r²SCAN predicts that MgTa$_3$N$_4$ (space group P$\bar{3}$m1, No. 164) has a formation energy of -1.22 eV per atom. r²SCAN predicts that HfTaC$_2$ (space group R$\bar{3}$m, No. 166) has a density of 13.58 g/cm³, an energy above competing phases of -14 meV/atom, a cohesive energy of 8.32 eV/atom and a states at Fermi level of 0.27 per eV per atom. Experiment gives Ta0.5Hf0.5C (alloy, rock salt, Fm-3m) a density of 13.6 g/cm³ (X-ray diffraction). r²SCAN predicts that AgPa$_3$N$_4$Se$_2$ (space group R3m, No. 160) has a formation energy of -1.71 eV per atom. r²SCAN+U predicts that Cu$_3$Be$_2$B$_6$O$_{14}$ (space group P$\bar{4}$3m, No. 215) has a density of 4.20 g/cm³ and an energy above competing phases of 218 meV/atom. r²SCAN+rVV10 gives Ca2SnSiO4IBr (space group P-1) a shear modulus of 12 GPa and a Young's modulus of 33 GPa. HSE gives KGa$_5$N$_5$H (space group P3m1, No. 156) a magnetic moment of 0.00 μB per atom. r²SCAN gives the (102) surface of ThRuAsO (space group P4/nmm, No. 129) a work function of 3.43 eV. r²SCAN+rVV10 gives Ag$_6$PbBr$_8$ (space group Fm$\bar{3}$m, No. 225) a shear modulus of 10 GPa and a Young's modulus of 28 GPa. r²SCAN predicts that SrErNiH5 (space group P21/m) has a density of 6.07 g/cm³ and an energy above competing phases of 32 meV/atom. r²SCAN predicts that ordered Mg$_{0.5}$Cd$_{0.25}$Zn$_{0.25}$S (space group I$\bar{4}$2m, No. 121) has a magnetic moment of 0.00 μB per atom. r²SCAN predicts that Zn$_4$Si$_8$O$_{17}$(BO$_3$)$_2$ (space group P1, No. 1) has a volume of 13.6 Å³ per atom. PBEsol, with HSE06's band energies gives chalcopyrite CuBSe$_2$ (carriers: holes) a hole mobility from full matrix elements, along the best axis of 1000 cm²/(V s), a hole mobility in the basal plane, where the crystal is tetragonal, trigonal or hexagonal of 680 cm²/(V s), a hole mobility along c, where the crystal is tetragonal, trigonal or hexagonal of 1000 cm²/(V s), a weighted hole mobility, the mobility times the density-of-states mass to the power 3/2 of 340 cm²/(V s), a momentum relaxation time of holes of 220 fs and a size of the Seebeck coefficient with 10¹⁸ holes per cm³, by that model of 360 μV/K. r²SCAN predicts that Yb2OsH6 (space group Fm-3m) has a magnetic moment of 0.00 μB per atom. r²SCAN predicts that SrNd$_2$B$_{15}$H$_2$ (space group P4/mmm, No. 123) has a volume of 10.3 Å³ per atom. r²SCAN predicts that Sc$_7$B$_8$O$_3$ (space group P$\bar{3}$m1, No. 164) has a magnetic moment of 0.00 μB per atom. HSEsol predicts that LiAl$_3$GeSb$_2$ (space group Imm2, No. 44) has a calculated band gap of 1.05 eV.